First-principles data

| compound | symmetry | system | functional | remark | result |
|---|---|---|---|---|---|
| rhombohedral Cs2CdS2O6 | R-3m, No. 166 | - | SevenNet-l3i5+D3(BJ) (machine-learned potential) | - | Voigt–Reuss–Hill shear modulus 16.28 GPa; aggregate Young's modulus Y (VRH) 41.80 GPa; stiffness matrix element C11 78.09 GPa; stiffness matrix element C12 39.07 GPa; stiffness matrix element C13 17.89 GPa; stiffness matrix element C33 29.96 GPa |
| orthorhombic TaNb2CN2 | Immm, No. 71 | - | PET-OMAD-S (machine-learned potential) | - | compression modulus 292 GPa |
| hexagonal Pt2CdSn | P-6m2, No. 187 | - | DFT-LDA | - | lowest zone-center optical phonon frequency (negative if imaginary) 107.8 cm⁻¹ |
| trigonal ordered Cd0.5Zn0.5Se | P3m1, No. 156 | (11-20) facet, film 8.4 angstroms in thickness | PBE0@PBE | - | valence band maximum below the vacuum level 6.86 eV |
| tetragonal NiSi3P4 | I-42m, No. 121 | F_i× center, 32-atom supercell, elemental reference states | r²SCAN | - | formation enthalpy -0.58 eV |
| cubic PdZnAl | F-43m, No. 216 | (1 1 0) facet, film 4.1 angstroms in thickness | GGA-PBE | doubtful | density of electronic states g(E) within roughly 0.2 eV on either side of the Fermi level 0.379 states/eV per atom |
| FeB-type HfSi | Pnma, No. 62 | - | GGA-PBE | - | density of electronic states g(E) within roughly 0.2 eV on either side of the Fermi level 0.224 states/eV per atom |
| orthorhombic Ti2Mo2CN | Imm2, No. 44 | (1 0 0) facet, film 6.3 angstroms in thickness | GGA-PBEsol | - | surface energy σ 2.24 J/m² |
| rhombohedral Ga4AlN3P2 | R3m, No. 160 | - | r²SCAN | doubtful: it includes the strain energy of another functional's geometry | ΔHf -0.49 eV per atom |
| rutile VO2 | P42/mnm, No. 136 | (1 0 0) facet, film 6.8 angstroms in thickness | GGA-PBE | doubtful: it includes the strain energy of another functional's geometry | surface energy σ 0.53 J/m² |
| YIrC2 | Amm2 | (110) surface, 8.5 Å film | GGA-PBE | - | mean nearest-neighbour distance 1.820 angstrom; film thickness (nucleus to nucleus) 7.423 angstrom; min. internuclear distance 1.331 angstrom |
| Sn3Si | P-4m2 | - | PET-OMat-S (machine-learned potential) | - | Voigt–Reuss–Hill shear modulus 25.79 GPa; aggregate Young's modulus Y (VRH) 64.03 GPa; ΔH_mix from the Fd-3m end members Si and Sn 115.3 meV atom⁻¹; isotropic Poisson ratio (VRH) 0.241; longitudinal sound velocity vl (polycrystalline) 3.907 km/s; transverse acoustic velocity vT in polycrystalline form 2.282 km/s |